With HSE06, we obtain for substitutional Y on the Al site (YAl) in alpha-Al2O3 (charge +1, spin 1/2, about C1 symmetry, nucleus: O with 3 Al at 1.86 to 1.95 Å and 1 Y at 2.14 Å, 2.25 Å from the atom with the most spin) an isotropic hyperfine parameter a for ¹⁷O of -42.8 MHz, an anisotropic part b of the ¹⁷O hyperfine interaction (A∥ = a_iso + 2b) of -33.8 MHz, an eQV_zz/h at the ¹⁷O nucleus of -2.93 MHz, a ηQ of 0.56, a spin-up minus spin-down electron count in the atom's Voronoi cell of 0.195 electrons and a s contribution to the site's PAW-sphere spin magnetisation of 0.007 electrons.

With rev-vdW-DF2, we obtain for the reaction [NiCl2]2(g) + 8 SiHCl3(g) → Ni2Si(s) + 7 SiCl4(g) + 4 H2(g) (remark: this method missed its lab check, putting depositions too far uphill) a reaction energy from total electronic energies of -6.35 eV, a Gibbs free energy of reaction at 200 °C and 1 bar partial pressure of each gas of -6.49 eV, a Gibbs free energy of reaction at 300 °C and 1 bar partial pressure of each gas of -6.49 eV and a Gibbs free energy of reaction at 400 °C and 1 bar partial pressure of each gas of -6.49 eV.

With r2SCAN+rVV10//rev-vdW-DF2, we obtain for the reaction CH3NC(CH3)NCH* + O* → CH3NC(CH3)NC* + OH* on the Ru(0001) surface (remark: the same calculation in rev-vdW-DF2 missed its lab check) an activation barrier with respect to the separately adsorbed reactants of 1.84 eV.

With optB88-vdW//rev-vdW-DF2, we obtain for an adlayer of MeCp on Hf/N-terminated HfN(100) (1.54 nm² cell) (remark: not checked against measurements; the program warned about an electronic state) a ΔEf per adsorbate at 3.9 nm^-2 vs. CH4(g) and H2(g), mean of 4.98 eV and a ΔEf per adsorbate at 4.5 nm^-2 vs. CH4(g) and H2(g), mean of 5.29 eV.

With r2SCAN, we obtain for a defect-free Si-O bonding site near the interface of an a-SiO2 film on a-InGaZnO4 (model 2) (0.8 Å into the amorphous SiO2 from interface 2, total charge 0, reaction: Si-O + H2O → Si-OH + H-O) (remark: one path at one site in one model; an end point may not be fully relaxed; more than one step, with one saddle converged; not checked against measurements) a transition-state energy relative to the isolated neutral site and gas-phase H2O of 0.81 eV.

Calculations on atomic Cu on single-layer graphene (isolated adatom) with r2SCAN+rVV10 (remark: this method missed its lab check on barriers) yield an adatom migration barrier for hopping in the most favorable direction of 0.004 eV.

With rev-vdW-DF2, we obtain for the band of the bend of OH bonded to Si (mixed with the rock of CH3 bonded to N; the highest in wavenumber of 3 such; one mode per cell) at the reacting site after the step O-H* + HfCp(NMe2)3 → O-Hf(C5H5)(NMe2)2* + HNMe2 on hydroxylated α-cristobalite SiO2(101) (single silanols, 4.9 OH/nm²) (1.6 nm² cell) (remark: not checked against measurements; the product may have lower forms) a surface-normal component of the infrared intensity per cell of 72 km/mol.

With B3LYP-D4/C-PCM with no outer waters, we obtain for the [In(C2H4N4)(H2O)5]3+ cation in aqueous media (octahedral, singlet, ligand bound by 1 ring N, protonated at ring N; ligand, in any protonation state: 3-amino-1,2,4-triazole) an O-H bond distance (most positive H) of 0.974 Å, a zero-point vibrational energy of 530.5 kJ/mol and a ligancy of In of 6.